First-principles data

At the DFT-r2SCAN level, the titanium germanide Ti5Ge4 (Pnma) shows a bulk modulus of 138 GPa.

At the DFT-r2SCAN level, C-type gallium metaphosphate (Cc) shows a bulk modulus of 66 GPa.

According to DFT-r2SCAN, intermetallic Fe3Pd2Pt (Cmmm) has a bulk modulus of 192 GPa.

According to DFT-r2SCAN, intermetallic Mn3Al (Pm-3m) has a bulk modulus of 74 GPa.